* LuRh4B4 (space group P42/nmc), (001) surface: DFT (r2SCAN) adsorption energy of intact CH4 (r²SCAN) -0.40 eV
* CaIn2GeN4 (space group I-42m): DFT (r2SCAN) calculated band gap 1.1 eV